Computed values

wurtzite ZnSe (P63mc)
functional: HSE06@PBE
calculated band gap: 2.43 eV
experimental value: band gap = 2.8 eV (wurtzite, 0 K, direct)

silver antimony selenide (AgSbSe2) (R-3m)
functional: r2SCAN
calculated band gap: 0.00 eV
experimental value: AgSbSe2 (Fm-3m): band gap = 0.58 eV (298 K)

zirconium disulfide (ZrS2) (Pa-3)
functional: PBEsol
remark: doubtful: the gap is so narrow that the bands may be crossed or inverted
calculated band gap: 0.13 eV
experimental value: ZrS2 (phase not stated): band gap = 1.68 eV (single crystal, 298 K, indirect, E perpendicular to c, optical transmission)

SnSi5C6 (Cm)
functional: GLLB-SC
calculated band gap: 1.88 eV